crystal & case & functional & remark & result \\
\hline
interstitial O near the interfaces of the Si(001)/SiO₂/ZrO₂ stack & d = 0.9 Å into a-SiO₂ from interface #1, Si(001) (upper face)/SiO₂, CN = 2 (to Si) for q = +1, CN = 2 (to Si) for q = -2 & HISS & one site in one model; its rebonding leaves an atom further out short of a bond; the defect moves or rebonds away from this site; not converged with the cell's size; its depth differs with its charge; the same calculation in HSE06 missed its lab check & effective correlation energy U_eff at charge state -1 -2.19 eV \\
O interstitial near the amorphous HfO₂/amorphous InGa₃Zn₂O₈ interface & a-HfO₂, 2.5 Å from interface 1, neighbours 2 Hf + 1 O at q = +2, 3 Hf + 1 Zn at q = -2 & HISS & one site in one model; the defect moves or rebonds away from this site; the same calculation in HSE06 missed its lab check & effective correlation energy U_eff at charge state 0 1.99 eV \\
N-on-O substitutional defect near the amorphous Al₂O₃/amorphous InGa₃Zn₂O₈ heterointerface & site with 2 Al and 1 Ga neighbors in amorphous Al₂O₃, 1.8 Å away from interface 1 & r2SCAN & one site in one model; the same calculation in HSE06 missed its lab check & effective correlation energy U_eff at charge state 0 0.77 eV \\
Al vacancy near the heterointerface of Al₀.₅Ga₀.₅N grown pseudomorphically on GaN(0001) & d = 6.0 Å into Al₀.₅Ga₀.₅N from interface 2, (0001̄) N-face of GaN abutting Al₀.₅Ga₀.₅N, NN: 4 N & TASK & one site in one model; the defect moves or rebonds away from this site; a broken-symmetry spin state; the same calculation in HSE06 missed its lab check & effective correlation energy U_eff at charge state +1 0.19 eV \\
In vacancy near the interface of Al₂O₃ on an In-terminated InP(001) surface & site 3.5 Å inside InP from interface 1, where the upper (001) face of InP, terminated by cations, meets Al₂O₃, with 4 P nearest neighbours & TASK & one site in one model; includes a wider rearrangement of the stack; the same calculation in HSE06 missed its lab check & effective correlation energy U_eff at charge state -2 -0.36 eV \\
O interstitial near the amorphous HfO₂/amorphous InGaZnO₄ interface & 1.1 Å into the amorphous HfO2 from interface 2, bonded to 1 Hf + 1 O + 1 Zn at charge +2, bonded to 3 Hf at charge -2 & TASK & one site in one model; its depth differs with its charge; the same calculation in HSE06 missed its lab check & effective correlation energy U_eff at charge state +1 -0.67 eV; effective correlation energy U_eff at charge state 0 2.00 eV \\
In-on-Hf substitutional defect near the amorphous HfO₂/amorphous InGaZn₄O₇ heterointerface & a-HfO₂ side, 2.0 Å from interface 2, site with 8 O nearest neighbors & HISS & one site in one model; includes a wider rearrangement of the stack; involves a charge at which the stack's own anions bond to each other; not converged with the cell's size; the same calculation in HSE06 missed its lab check & effective correlation energy U_eff at charge state 0 0.61 eV \\
O_i near the Al₂O₃/4H-SiC(0001) interface & 0.4 Å into the amorphous Al2O3 from interface 2, the C face, (000-1), of 4H-SiC against Al2O3, bonded to 1 C + 2 Si at charge +2, bonded to 1 Al + 1 C at charge -2 & TASK & one site in one model; its depth differs with its charge; the same calculation in HSE06 missed its lab check & effective correlation energy U_eff at charge state +1 -0.86 eV \\
O_i near the SiO₂/4H-SiC(11̄00) interface & 0.0 Å into the 4H-SiC from interface 2, bonded to 2 Si at charge +1, bonded to 2 Si at charge -2 & TASK & one site in one model; its rebonding leaves an atom further out short of a bond; the defect moves or rebonds away from this site; its depth differs with its charge; the same calculation in HSE06 missed its lab check & effective correlation energy U_eff at charge state 0 3.15 eV; effective correlation energy U_eff at charge state -1 -1.40 eV \\
V_Ga near the SiO₂/GaN interface on the polar faces of GaN & GaN (0001̄) N-face against SiO₂, interface 2, 3.9 Å into GaN, site bonded to 4 N & HISS & one site in one model; not converged with the cell's size; an unsure charge correction; the same calculation in HSE06 missed its lab check & effective correlation energy U_eff at charge state -2 0.22 eV \\
Si vacancy near the heterointerface of Si₀.₅Ge₀.₅ coherently grown on Si(001) & 4.8 Å into Si from interface 1, 4-fold Si-coordinated site & HSE06 & one site in one model; this method missed its lab check & effective correlation energy U_eff at charge state 0 0.57 eV; effective correlation energy U_eff at charge state -1 0.09 eV \\
N on O's site in amorphous Ga-Zn oxide (Ga:Zn = 1:2) & mean over 3 sites with 2 Ga + 1 Zn around the replaced O & HSE06 & a learned potential made the glass; not checked against measurements, and a related check on crystals missed; a single hole may be bound too weakly & effective correlation energy U 0.10 eV \\
a P vacancy near the interface of pseudomorphic In0.5Ga0.5P on GaAs(001) & 6.3 Å into the In0.5Ga0.5P from interface 1, at a site bonded to 2 Ga + 2 In & HSE06 & one site in one model; includes a wider rearrangement of the stack; this method missed its lab check & effective correlation energy U_eff at charge state -2 -0.02 eV \\
interstitial H near the interface of orthorhombic Hf0.5Zr0.5O2(100) on amorphous Al2O3 & 0.2 Å into the orthorhombic Hf0.5Zr0.5O2 from interface 2, bonded to 1 O at charge +1, bonded to 1 Al at charge -1 & HSE06 & one site in one model; the H stays a proton, with its electrons on the stack's own atoms; its depth differs with its charge; this method missed its lab check & effective correlation energy U_eff at charge state 0 -2.55 eV \\
O interstitial near the amorphous ZrO₂/amorphous SiO₂ interface & depth of 0.6 Å in amorphous ZrO₂ from interface 1, 2 O neighbor(s) in charge state +2, 2 Si and 1 Zr neighbor(s) in charge state -2 & HISS & one site in one model; the defect moves or rebonds away from this site; its depth differs with its charge; the same calculation in HSE06 missed its lab check & effective correlation energy U_eff at charge state +1 1.71 eV \\
O interstitial in amorphous In-Zn-O (In:Zn = 1:2) & at a site where it rests at charge 0 as a peroxide ion, with O bonded to Zn at 1.97 Å, Zn at 2.08 Å, and O bonded to In at 2.13 Å, In at 2.23 Å, Zn at 2.42 Å & HISS & a learned potential made the glass; not checked against measurements, and a related check on crystals missed; a single hole may be bound too weakly; one site in one model; includes a lasting rearrangement of the glass & effective correlation energy U -1.06 eV \\
Cu interstitial near the amorphous Al₂O₃/amorphous InGaZn₄O₇ interface & amorphous Al₂O₃ layer, 1.8 Å away from interface 1, bonded to 4 oxygen atom(s) when the charge is +3 and 4 when it is +1 & r2SCAN & one site in one model; not converged with the cell's size; the same calculation in HSE06 missed its lab check & effective correlation energy U_eff at charge state +2 1.63 eV \\
an As vacancy near the interface of pseudomorphic In0.5Ga0.5As on InP(001) & 6.6 Å into the In0.5Ga0.5As from interface 1, at a site bonded to 2 Ga + 2 In & HSE06 & one site in one model; the defect moves or rebonds away from this site; not converged with the cell's size; this method missed its lab check & effective correlation energy U_eff at charge state -2 -0.19 eV \\
Fe on In's site near the interface of amorphous HfO2 on amorphous In3GaZn2O8 & 0.7 Å into the amorphous In3GaZn2O8 from interface 2, at a site bonded to 6 O & TASK & one site in one model; includes a wider rearrangement of the stack; not converged with the cell's size & effective correlation energy U_eff at charge state +1 1.14 eV \\
Ge vacancy near the Ge/Si(001) interface with the Ge pseudomorphic & 2.2 Å into Ge from interface 1, 4-fold Ge-coordinated site & HSE06 & one site in one model; this method missed its lab check & effective correlation energy U_eff at charge state -1 0.25 eV \\
a Ga vacancy near the interface of SiO2 on the polar faces of Al0.25Ga0.75N & 3.9 Å into the Al0.25Ga0.75N from interface 2, the N face, (000-1), of Al0.25Ga0.75N against SiO2, at a site bonded to 4 N & TASK & one site in one model; a broken-symmetry spin state; the same calculation in HSE06 missed its lab check & effective correlation energy U_eff at charge state 0 0.74 eV \\
germanium vacancy close to the Ge(001)/SiO₂ interface & 7.7 Å into Ge from interface 1, 4-fold Ge-coordinated site & r2SCAN & one site in one model; not converged with the cell's size; the same calculation in HSE06 missed its lab check & effective correlation energy U_eff at charge state 0 0.28 eV; effective correlation energy U_eff at charge state -1 0.15 eV; effective correlation energy U_eff at charge state -2 0.54 eV; effective correlation energy U_eff at charge state -3 0.27 eV \\
interstitial O near the interface of amorphous HfO2 on amorphous Al2O3 & 3.2 Å into the amorphous HfO2 from interface 2, bonded to 1 Al + 1 Hf + 1 O at charge +2, bonded to 1 Al + 2 Hf at charge -2 & HSE06 & one site in one model; this method missed its lab check & effective correlation energy U_eff at charge state 0 1.13 eV \\
interstitial Zn near the a-SiO₂/a-InGaZnO₄ interface in structure model 2 & amorphous SiO₂ layer, 0.7 Å away from interface 1, bonded to 4 oxygen atom(s) when the charge is +2 and 4 when it is 0 & HSE06 & one site in one model; includes a wider rearrangement of the stack; this method missed its lab check & effective correlation energy U_eff at charge state +1 -1.38 eV \\